Computed values

* substitutional Sn atom in the top layer of Ru(101̄1): RPBE on rescaled rev-vdW-DF2 geometries (remark: the same calculation in rev-vdW-DF2 missed its lab check on pure metals) substitutional defect formation energy with chemical potentials from solid α-Sn and solid Ru -1.68 eV, segregation energy relative to the equivalent site 4.4 Å below the surface (negative if this site is favored) -2.48 eV
* substitutional H atom in the top layer of Ti(0001), H at the vacancy edge, cost of creating the vacancy included: r2SCAN+rVV10 on rescaled rev-vdW-DF2 geometries (remark: the same calculation in rev-vdW-DF2 missed its lab check on pure metals; magnetic, but relaxed without spin; metastable, as the impurity lies lower away from the site) substitution energy of H for Ti, H from gaseous ½ H₂, Ti returned to solid Ti -0.11 eV, segregation energy relative to the equivalent site 4.5 Å below the surface (negative if this site is favored) -1.59 eV
* N-terminated ε-TaN(101̄1) with In in place of one N atom 4.8 Å below the surface: BEEF-vdW on rescaled rev-vdW-DF2 geometries (remark: the same calculation in rev-vdW-DF2 missed its lab check on pure metals; metastable, as a structure with a displaced host atom lies over 1 eV lower) E_sub(In_N) with μ_In = E(InH₃, g) − 3/2 E(H₂) and μ_N = E(NH₃, g) − 3/2 E(H₂) 8.65 eV
* one palladium atom incorporated on the nickel sublattice of NiSi at 1.6 Å below the Ni/Si-terminated (010) face, shortest axis b, longest axis c: BEEF-vdW on rescaled rev-vdW-DF2 geometries (remark: the same calculation in rev-vdW-DF2 missed its lab check on pure metals) Pd-for-Ni substitutional energy E_subst (reference states: pure solid Pd, pure ferromagnetic solid Ni) 0.34 eV, segregation energy relative to the equivalent site 5.0 Å below the surface (negative if this site is favored) 0.01 eV
* one Nb atom replacing one Si atom 1.9 Å under the Si-terminated (101̄2) face of NbSi₂: BEEF-vdW on rescaled rev-vdW-DF2 geometries (remark: the same calculation in rev-vdW-DF2 missed its lab check on pure metals) E_sub (Nb replacing Si, solid Nb and Si as references) 1.62 eV, segregation energy relative to the equivalent site 4.1 Å below the surface (negative if this site is favored) -0.24 eV
* ferromagnetic Ni(111) surface with one top-plane Ni atom replaced by Ta: r2SCAN+rVV10 on rescaled rev-vdW-DF2 geometries (remark: the same calculation in rev-vdW-DF2 missed its lab check on pure metals) Ta-for-Ni substitutional energy E_subst (reference states: pure solid Ta, pure ferromagnetic solid Ni) -0.26 eV, segregation energy relative to the equivalent site 4.0 Å below the surface (negative if this site is favored) 0.24 eV
* Si/Ti-terminated (0001) face of Ti₅Si₃ with one germanium atom substituted at a top-layer silicon site: BEEF-vdW on rescaled rev-vdW-DF2 geometries (remark: the same calculation in rev-vdW-DF2 missed its lab check on pure metals) E_sub (Ge replacing Si, solid Ge and Si as references) -0.17 eV
* Si/Ti-terminated C54-TiSi₂(131) with one Si atom 0.5 Å below the surface replaced by Rh, c > b > a cell setting: BEEF-vdW on rescaled rev-vdW-DF2 geometries (remark: the same calculation in rev-vdW-DF2 missed its lab check on pure metals; metastable, as a structure with a displaced host atom lies lower) E_sub (Rh replacing Si, solid Rh and Si as references) -0.22 eV, segregation energy relative to the equivalent site 4.6 Å below the surface (negative if this site is favored) -1.22 eV
* I in place of one Si atom 0.6 Å below the Si-terminated hexagonal MoSi2(10-11) surface, I relaxes off the site: rev-vdW-DF2 (remark: this method missed its lab check on pure metals) ΔE for host + HI(g) → host with I replacing one Si + ½ H₂(g) + Si(s) -0.70 eV, segregation energy relative to the equivalent site 4.5 Å below the surface (negative if this site is favored) -4.93 eV
* substitutional Zr atom in the top layer of Cu(110): r2SCAN+rVV10 on rescaled rev-vdW-DF2 geometries (remark: the same calculation in rev-vdW-DF2 missed its lab check on pure metals) E_sub (Zr replacing Cu, solid Zr and Cu as references) 0.26 eV, segregation energy relative to the equivalent site 3.7 Å below the surface (negative if this site is favored) -0.40 eV
* Ti in place of one Si atom in the top plane of the Si/Ti-terminated TiSi(210) surface, axes b < c < a: BEEF-vdW on rescaled rev-vdW-DF2 geometries (remark: the same calculation in rev-vdW-DF2 missed its lab check on pure metals) E_sub (Ti replacing Si, solid Ti and Si as references) 2.48 eV, segregation energy relative to the equivalent site 5.0 Å below the surface (negative if this site is favored) -0.17 eV